When gaseous Co(SiCl3)(CO)2 (name: dicarbonyl(trichlorosilyl)cobalt) is calculated with PBE0-D3(BJ)//ωB97X-D3(BJ) (remark: not checked against measurements; a ground state's spin is unsure), the vertical ionisation energy (VIE) is 8.31 eV, the first adiabatic ionization energy is 7.21 eV, the vertical EA is 1.60 eV and the AEA is 2.65 eV.

When the gas-phase ion-pair formation e⁻ + ZrCl → Zr⁺ + Cl⁻ + e⁻ is calculated with r2SCAN-D4//ωB97X-D3(BJ) (remark: not checked against measurements; a ground state's spin is unsure; an atom's spin-orbit lowering may be too small), the reaction threshold energy from thermochemistry at 0 K is 7.87 eV.

When SiCl4 adsorbed on bare Ni(111) (coverage 1.20 per nm², intact) is calculated with rev-vdW-DF2 (remark: the same calculation in r2SCAN+rVV10 missed its lab check; at best metastable, as a reacted form is lower in r2SCAN+rVV10), the energy of adsorption, negative when adsorption is favorable is -0.44 eV.

We ran RPBE-D3(0) on r2SCAN+rVV10 geometries on an isolated HF molecule on unsupported graphene with a V_10 pore (two fused hexagons removed) terminated by 8 H atoms, one per edge atom (remark: r2SCAN+rVV10 missed its lab check on the few such cases measured; partly strain, at r2SCAN+rVV10's lattice constant; only a gas that has settled in a well meets a barrier) and found that its transition-state energy E_TS for crossing the membrane, relative to the free gas is -0.081 eV.

When the reaction Si-CH3 + H2 → Si-H + CH4 of one molecule with one Si-CH3 bond in organosilicate glass (SiCOH) with two methyl groups to three Si (modelled as Si27C18O45H54) (at one 1.83 Å bond picked as typical, with the attacked Si bonded to 3 O and 1 C, and the leaving C to 3 H and 1 Si at angles of 109°, 111° and 112° to the bond, at the transition state) is calculated with r2SCAN+rVV10 (remark: the glass is a bond-switching model; other bonds change too), the net charge on the attacked Si by Bader partitioning is 3.19 e, the partial charge (Bader) on the leaving C is -0.55 e, the partial charge (Bader) on the attacking H of the molecule is -0.50 e and the Bader charge q(H) of the transferred atom is 0.11 e.

When the band of the O-H stretch of OH bonded to Ge (4 modes per cell) at the reacting site before the step O-H* + SiMe3(NMe2) → O-SiMe3* + HNMe2 on (2×1)-reconstructed Ge(100) surface with each dimer capped by one OH and one H and all OH on the same side of the row (1.3 nm² surface cell) is calculated with PBEsol, the harmonic freq. (intensity-weighted avg.) is 3655 1/cm.

We ran r2SCAN-D4/SMD//B3LYP-D4 with no outer waters on the aqueous conversion of [WO2(H3SiO4)2(H2O)2] (distorted octahedral, singlet, ligand bound by 2 O, protonated at O ×6) to [WO(H3SiO4)2(OH)2(H2O)] (octahedral, singlet, ligand bound by 2 O, protonated at O ×6) (balanced by liquid water; ligand, in any protonation state: silicate) (remark: not checked against measurements) and found that its standard-state Gibbs free energy change (25 °C) is -2.2 kJ mol⁻¹.

When a surface Zr atom (bonded to 7 O; 1.4 Å below the adsorbate-free surface's top heavy atom) beside reacted ClF3 (split into ClF (on O and Zr) and 2 × F (on Zr)) on clean m-ZrO2(-111) (surface coverage 0.75 nm⁻²) is calculated with HSE06 ΔSCF on r2SCAN+rVV10 geometries (remark: its lab check passed, but had no case like this; other products may be lower; less sure for a transition metal in a compound), the Zr 3d5/2 binding energy shift relative to the substrate peak is 0.07 eV.

When the aqueous cleavage of the Si-O bond of Si(OH)2-O in the ring Si(OH)2O(SiH2O)3 (a cluster model of SiO2) by H3PO4 (3 extra explicit H2O, [etchant] = 1 M, associative pathway) is calculated with r2SCAN-D4/SMD//B3LYP-D4 (remark: this method missed its lab check; the change with temperature is unreliable), the log₁₀(k_TST/s⁻¹) per bond (80 °C, [etchant] = 1 M) is 0.9 and the log₁₀(k_TST/s⁻¹) per bond (160 °C, [etchant] = 1 M) is 1.0.

We ran transition-state theory on rev-vdW-DF2//r2SCAN+rVV10 on the reaction Hf(NMe2)4 → C8H23HfN4* + H* (by C-H scission; Hf(NMe2)4 = tetrakis(dimethylamido)hafnium) at a full inhibitor layer of acetic acid (bound by AcOH → C2H3O2* + ½ H2; 6.7 per nm²), less one molecule per cell, on bare Cu(111) (1.48 nm² cell, gas at 10 Pa) (remark: not checked against measurements; with estimated vibrations) and found that its Arrhenius activation energy of the surface reaction starting from the adsorbed state at 250 °C is 1.12 eV, its decadic logarithm of the rate coefficient in s⁻¹ for reaction out of the adsorbed state at 250 °C is -0.9 and its log10 of the reaction probability per surface collision at 250 °C is -15.4.

We ran r2SCAN ΔSCF on r2SCAN+rVV10 geometries on a C atom (bonded to 3 H and Al; one of 2 alike) of intact adsorbed AlMe2(OiPr) on CH3-functionalized a-SiO2 with 4.1 Si-CH3 sites per nm² (surface coverage 0.69 nm⁻²) (remark: not checked against measurements; one small patch, and a learned potential made the glass) and found that its C 1s binding energy shift relative to C bonded to 3 H and Al in gas-phase AlMe2(OiPr) is -1.52 eV, its initial-state part of the C 1s shift (relative to C bonded to 3 H and Al in gaseous AlMe2(OiPr)) is -0.51 eV and its final-state (screening) part of the C 1s shift (relative to C bonded to 3 H and Al in gaseous AlMe2(OiPr)) is -1.01 eV.

We ran ωB97X-D3(BJ) on gaseous PtHCl(PF3)3 and found that its electric dipole magnitude is 3.31 D.

When the gas-phase dissociative ionization e⁻ + HfCl2Br2 → HfCl2Br + Br⁺ + 2 e⁻ is calculated with r2SCAN-D4//ωB97X-D3(BJ) (remark: not checked against measurements), the reaction threshold energy from thermochemistry at 0 K is 16.38 eV.

We ran ωB97X-D3(BJ) on gaseous RuS3 (name: ruthenium trisulfide) and found that its Ru Hirshfeld charge is 0.31 e and its q_Hirshfeld per S atom is -0.10 e.

We ran a collision-limit estimate on PBE0-D3(BJ) on the gas-phase reaction [W(NH2)5]2 → 2 W(NH2)5 (remark: not checked against measurements; a ground state's spin is unsure; at the collision or kT/h limit) and found that its log10 of the upper-bound first-order rate constant (s⁻¹) in the high-pressure limit at 200 °C is 13.0.

When gaseous MnI(CO) (name: carbonyliodomanganese) is calculated with binary-encounter-Bethe (BEB) theory on Hartree-Fock orbitals with an ωB97M-V threshold (remark: not checked against measurements; Hartree-Fock's electronic state may differ from DFT's), the electron-impact total ionization cross section (TICS) at 50 eV is 10.6 Å², the electron-impact total ionization cross section (TICS) at 70 eV is 10.9 Å², the electron-impact total ionization cross section (TICS) at 100 eV is 10.4 Å², the electron-impact total ionization cross section (TICS) at 200 eV is 8.29 Å², the electron-impact total ionization cross section (TICS) at 500 eV is 4.97 Å² and the electron-impact total ionization cross section (TICS) at 1000 eV is 3.05 Å².